We ran PBEsol ΔSCF on r2SCAN+rVV10 geometries on a surface O atom (bonded to Si, and to Hf of the adsorbate; 0.3 Å below the adsorbate-free surface's top heavy atom) beside the adsorbed product of the step O-HfCl3* + H2 → O-HfHCl2* + HCl (earlier: HfCl4 binds at O-H and loses Cl as HCl) on OH-terminated α-cristobalite SiO2(101) bearing 4.9 single Si–OH groups per square nanometer (adsorption density 0.61 nm⁻²) (remark: its lab check passed, but had no case like this; the product may have lower forms) and found that its binding energy Eb of the oxygen 1s level with respect to the vacuum level of the surface without adsorbates (calibrated to one measured line) is 537.28 eV and its ΔEB(O 1s) relative to the substrate line is -0.66 eV. We ran DFT (LDA) on Sn-substituted perovskite SrTiO3 (1 Sn on Ti sites per 8 formula units) (stress-free, space group R3, pseudocubic axes a ≤ b ≤ c) (remark: not checked against measurements; the cell is polar, so this may be a frozen ferroelectric's response; omits the quantum motion that keeps real SrTiO3 non-polar; includes local shifts around the defects) and found that its P_ion (formal charges) is 6.9 μC/cm2. When SF4 adsorbed on β-Si3N4(0001) with 6.0 NH2 and 6.0 NH per nm² (coverage 0.67 per nm², intact) is calculated with r2SCAN+rVV10, the Bader net charge on the adsorbed molecule or its fragments is -0.27 e and the change in vacuum level on adsorption is 0.89 eV. When gaseous ZrF4(PH3) (name: tetrafluoro(phosphine)zirconium) is calculated with binary-encounter-Bethe (BEB) theory on Hartree-Fock orbitals with an ωB97M-V threshold (remark: not checked against measurements; Hartree-Fock's electronic state may differ from DFT's), the electron-impact total ionization cross section (TICS) at 12 eV is 0.0386 Å², the electron-impact total ionization cross section (TICS) at 15 eV is 0.372 Å², the electron-impact total ionization cross section (TICS) at 20 eV is 1.90 Å², the electron-impact total ionization cross section (TICS) at 30 eV is 5.44 Å², the electron-impact total ionization cross section (TICS) at 50 eV is 8.95 Å² and the electron-impact total ionization cross section (TICS) at 70 eV is 10.3 Å². We ran LAK + Boltzmann transport with a constant relaxation time on orthorhombic CoLuGe2 [Cmcm, no. 63] (r2SCAN cell and atomic positions, with b > c > a) (remark: the same calculation in r2SCAN missed its lab check on Hall coefficients for a constant mean free path; so anisotropic that a polycrystal's value can lie far from the mean) and found that its ordinary RH (B ∥ a, B → 0, 295 K) is 2.88 ×10⁻¹⁰ m³/C, its ordinary RH at 295 K (H ∥ b, low-field limit, negative if electron-like) is 0.537 ×10⁻¹⁰ m³/C, its initial slope dρ_H/dB of the ordinary Hall resistivity at 295 K for B ∥ c (negative if electron-like) is 1.12 ×10⁻¹⁰ m³/C and its directional mean of the ordinary Hall coefficient for ωcτ ≪ 1 at 295 K (RH < 0 for electrons) is 1.51 ×10⁻¹⁰ m³/C. When antipolar orthorhombic (Pbca) Hf0.5Zr0.5O2 with La on 6.25% of the cation sites and compensating vacancies on 1.56% of the O sites (clamped to the polar phase's (111) plane at +1% biaxial strain, in its own lowest orientation, one quasi-random Hf15Zr15La2O63 cell) is calculated with r2SCAN+rVV10 (remark: not checked against measurements), the total energy difference with respect to the Pca2_1 ferroelectric film is -10.5 meV per formula unit. When SiMe2Cl2 adsorbed on amorphous HfO2 with 6.7 OH per nm² (coverage 0.84 per nm², reacted: split into SiC2H6Cl (on O) and Cl (on Hf), 1 Si-Cl bond opened) is calculated with ωB97M-V//r2SCAN+rVV10 (remark: not checked against measurements; one small patch, and a learned potential made the glass; other products may be lower), the reactive adsorption energy E_ads vs. gas-phase adsorbate (more negative = stronger binding) is -1.87 eV. When the initial uptake of trichloro(cyclopentadienyl)hafnium after the inhibitor (dimethylamino)trimethylsilane (100 Pa; a layer with a one-molecule gap in each cell wherever it stays) on bare Ru(0001) as against amorphous HfO2 with 6.7 × 10¹⁴ OH/cm² (P_prec = 10 Pa) is calculated with transition-state theory on rev-vdW-DF2//r2SCAN+rVV10 (no better than guessing on published processes) (remark: this method missed its lab check on sticking probabilities; first steps on ideal surfaces, not a film's selectivity; one patch of a glass that a learned potential made; this approach missed its lab check on selectivity; uptake on HfO2 is rough; uptake on Ru(0001) may be too high), the log10 of the uptake rate ratio of Ru(0001) to HfO2 at 150 °C is 6.9 and the log10 of the uptake rate ratio of Ru(0001) to HfO2 at 250 °C is 6.7. We ran transition-state theory on r2SCAN-D4//PBE0-D3(BJ) on the gas-phase reaction ZnI2 + HF → ZnFI + HI (remark: not checked against measurements; the saddle lies below the separated products; the barrier from the reactants' complex may be much higher) and found that its log10 k_eff (s⁻¹) per molecule at 100 Pa co-reactant pressure and 200 °C is -1.1, its log10 k_eff (s⁻¹) per molecule at 100 Pa co-reactant pressure and 300 °C is -0.1 and its log10 k_eff (s⁻¹) per molecule at 100 Pa co-reactant pressure and 400 °C is 0.6. We ran ωB97X-D3(BJ) on gaseous LaMe3⁻ (doublet, anion of: trimethyllanthanum) and found that its Hirshfeld atomic charge of La is 0.26 e, its Hirshfeld group charge of each methyl ligand is -0.42 e, its La Hirshfeld spin population is 0.92 and its Hirshfeld spin density on each methyl ligand is 0.03. When wurtzite AlN co-doped with Li (4.17% of cation sites) and V (4.17% of cation sites) (fully relaxed, one Al44Li2V2N48 SQS, uniform switching through the layered hexagonal (P6_3/mmc) structure) is calculated with HSE06 on r2SCAN+rVV10 geometries, the calculated band gap Eg (at the transition state) is 1.48 eV. We ran PBEsol ΔSCF on r2SCAN+rVV10 geometries on a surface Mo atom (bonded to O and 10 Mo, and to Cl of the adsorbate; 1.1 Å below the adsorbate-free surface's top heavy atom) beside reacted AlMe2Cl (split into CH3AlCl (on Mo and O) and CH3 (on Mo)) on half-monolayer (2×1) phase of O in triply coordinated sites on Mo(110) (adsorption density 0.89 nm⁻²) (remark: its lab check passed, but had no case like this; other products may be lower) and found that its binding energy of the Mo 3d5/2 photoemission line (zero at the Fermi level, calibrated using one measured line) is 227.88 eV and its ΔEB(Mo 3d5/2) relative to the substrate line is -0.01 eV. When a near-interfacial H_i defect in a heterostructure of HfO2/SiO2 on Si0.75Ge0.25(001) epitaxially strained to Si (0.7 Å into the amorphous SiO2 from interface 4, the lower (001) face of Si0.75Ge0.25 against SiO2, bonded to 1 O at charge +1, bonded to 1 Si at charge -1, Fermi level at the VBM of Si0.75Ge0.25, against H2 molecules) is calculated with hybrid DFT (HSE06) (remark: one site in one model; not converged with the cell's size; its depth differs with its charge; not checked against measurements), the defect formation energy in charge state -1 is 0.52 eV. We ran PBEsol (partly with r2SCAN force constants) + T-matrix and Boltzmann transport on the point defect P_O in α-Al2O3 (orientationally averaged, 1×10²⁰ cm⁻³ defects in the +5 charge state, P displaced on relaxation into an interstitial–vacancy-like pair, without phonon–carrier scattering) (remark: the same calculation in r2SCAN missed its lab check on dopants that give free carriers) and found that its lattice thermal conductivity at 300 K with defect scattering from the mass difference only is 35.5 W/mK. We ran harmonic transition-state theory on r2SCAN+rVV10//rev-vdW-DF2 on the reaction Ru(tmm)(CO)* → Ru(tmm)* + CO* on Al-terminated RuAl(100) (tmm: trimethylenemethane) (remark: the same calculation in rev-vdW-DF2 missed its lab check on barriers) and found that its log10(kf/s⁻¹) at 200 °C is -3.9, its log10(kf/s⁻¹) at 300 °C is -1.0, its log10(kf/s⁻¹) at 400 °C is 1.1 and its common logarithm of the rate constant of the back reaction in s⁻¹ per site, at 300 °C and unit coverages is 11.3. We ran DFT (LDA) on Er-substituted wurtzite GaN (25% cation-site substitution) (0 GPa, Ga36Er12N48 quasirandom supercell, single configuration) (remark: not checked against measurements) and found that its electromechanical coupling coefficient k_t² is 8.3 %.